Simulation summary

Crystal & System & Functional & Remark & Ta 4f7/2 core-level shift with respect to the substrate line [eV] \\
\hline
clean, distorted cubic TaN(100) surface & surface Ta atom (bonded to 5 N, and to N of the adsorbate; 0.5 Å below the adsorbate-free surface's top heavy atom; one of 2 alike) beside intact adsorbed Ta(NMe2)5, coverage 0.65 per nm² & PBEsol ΔSCF on r2SCAN+rVV10 geometries & its lab check passed, but had no case like this; the thin slab distorts; the surface is metastable, as it has a lower form; partly dissociated, with a bond stretched by over 18%; the slab is probably too thin, so it may be 0.4 eV off & -0.20 \\
Ta$_2$O$_5$ (amorphous, 4.7 surface OH per nm²) & surface Ta atom (bonded to 6 O; 3.8 Å below the adsorbate-free surface's top heavy atom) beside intact adsorbed HfCl4, coverage 0.79 per nm² & PBEsol ΔSCF on r2SCAN+rVV10 geometries & its lab check passed, but had no case like this; one small patch, and a learned potential made the glass; the surface is metastable, as it has a lower form; less sure for a transition metal in a compound & -0.11 \\